{"compound": "B1 magnesium telluride", "system": "(1 0 0) face", "method": "r2SCAN", "IP [eV]": 5.17}
{"compound": "B1 lead telluride", "system": "(1 0 0) face", "method": "r2SCAN+rVV10", "IP [eV]": 4.74, "measured": "PbTe (Fm-3m): ionisation energy 5 eV (photoemission threshold)"}